Simulation summary

DFT (r2SCAN) gives N_C (site 3 of 4) in Ta5V2C7 in R-3m, rhombohedral (4.76% N doping) a density of states within about 0.4 eV of the Fermi level of 0.380 states/eV per atom.
HISS gives Ta3B4 in Immm, orthorhombic a density of states within about 0.4 eV of the Fermi level of 0.223 states/eV per atom.
HSE06+D3(BJ) gives Si_C in Nb2CSSe in P3m1, trigonal (1 in every 7 substituted) a density of states within about 0.4 eV of the Fermi level of 0.224 states/eV per atom.
hybrid DFT (HSE06) predicts that Cd_Bi in Ca4Bi2Sb in I-42d, tetragonal (1 in every 8 substituted) has a density of states within about 0.4 eV of the Fermi level of 0.331 states/eV per atom.